DFT results

One impact of a neutral 14.3 eV Xe atom on bare Pt(111) (incident at 45° from the normal, on a line that passes 1.34 Å from Pt at the top and 1.03 Å from Pt at the top, slab at 0 K, at the moment of the greatest force on the projectile) was studied in r2SCAN molecular dynamics (remark: one trajectory, not a mean), where its force on the projectile equals 18.8 eV/Å, its distance from the projectile to the nearest Pt atom equals 2.05 Å, its depth of the projectile (below the host's highest atom, negative above it) equals -1.55 Å and its kinetic energy of the projectile equals 6.55 eV.